Si dangling bond with threefold C back-bonding near the nitrided SiO2/4H-SiC interfaces on the polar c-plane faces, 0.7 Å into the 4H-SiC from interface 1, the Si face, (0001), of 4H-SiC against nitrided SiO2, total charge 0, reaction: Si-H + NH3 → Si-NH2 + H2; RPBE (remark: one path at one site in one model; an end point may not be fully relaxed; not checked against measurements); E(initial) w.r.t. isolated passivated site (q = 0) + gas-phase NH3 1.76 eV; E(TS) w.r.t. isolated passivated site (q = 0) + gas-phase NH3 2.27 eV; energy of the reaction end point, taking the isolated charge-neutral passivated site plus NH3(g) as zero 2.10 eV